* B₅N₂SbPAs (Cm, no. 8): r2SCAN+SOC (remark: doubtful: the cell and its end members may not have kept one structure) alloy formation enthalpy from the Cm parent compounds B₅N₂P₂As and B₅N₂Sb₂As 15.84 meV/atom